formula & space group & system & method & remark & result \\
\hline
Al$_{2}$As$_{2}$InSb & Imm2 & +0.8% uniaxial strain along [010] & HSE & - & calculated VBM–CBM gap 1.37 eV \\
FeNi$_{3}$PdPt$_{3}$ & P$\bar{4}$m2 & - & GGA-PBEsol & - & net magnetic moment μ 0.80 μB/atom \\
NbO$_{5}$Ta & Pmc2$_{1}$ & -1.5% biaxial strain in the (010) plane & GGA-PBE & - & directionally averaged hole effective mass (harmonic mean) 4.566 m0; strain energy per atom 2.033 meV atom⁻¹; average in-plane normal stress (+ tensile, − compressive) -0.971 GPa \\
La$_{2}$O$_{10}$Ti$_{3}$Zn & I$\bar{4}$m2 & - & WC & - & calculated VBM–CBM gap 2.03 eV \\
NiRu$_{11}$ & Pmm2 & - & SevenNet-l3i5 (machine-learned potential) & without LO-TO splitting & maximum zone-center phonon frequency (no LO-TO splitting) 240 1/cm \\
wurtzite BeSe & - & - & PBEsol+D3 & - & volume per atom 16.7 Å³/atom \\
B$_{2}$C$_{2}$InMg & Pmm2 & - & GGA-PBE & - & density of states within about 0.2 eV of the Fermi energy 0.178 states/eV per atom \\
Fe$_{5}$La & P6/mmm & - & PET-OMat-S (machine-learned potential) & without LO-TO splitting & maximum zone-center phonon frequency (no LO-TO splitting) 266 1/cm \\